- C14 Mn₂Zr: GGA-PBEsol density of states within about 0.4 eV of the Fermi level 1.287 states/eV per atom, spin polarisation near the Fermi level 12.95 %
- orthorhombic SnTiSi₂O₈ in Immm, in the unit cell of SnGeSi₂O₈: GGA-PBE mean distance to the nearest neighbour 1.826 Å, mean distance from the Ti site to its 6 nearest neighbours 1.955 Å
- trigonal ordered Cd₀.₅Zn₀.₅S₀.₅Se₀.₅ in P3m1: r2SCAN+D3(BJ) volume 23.5 Å³ per atom
- elpasolite InNaCs₂Cl₆, +1.6% biaxial strain in (001), no Poisson relaxation: GGA-PBE mean electron mass 0.44 electron masses
- orthorhombic ordered Na₀.₅Li₀.₅NbO₃ in Cmmm: GGA-PBE volume 11.9 Å³ per atom
- cubic MnNi₂Ge in Fm3̄m, in the unit cell of Ni₂MnSn: GGA-PBE (remark: without LO-TO splitting) top optical phonon 179 cm⁻¹
- ZrTe₂, nanosheet, uniaxial strain of -0.5% parallel to the shortest primitive vector: GGA-PBE density of states within about 0.2 eV of the Fermi level 0.335 states/eV per atom
- tetragonal CSi₉ in I4̄: DFT-LDA (remark: doubtful: it includes the strain energy of another functional's geometry) energy of formation 0.05 eV per atom